{"formula": "Zn3TeO6", "sg": "R-3", "xc": "hybrid DFT (HSE06)", "computed smallest valence-to-conduction band separation at the same k-point [eV]": 3.50}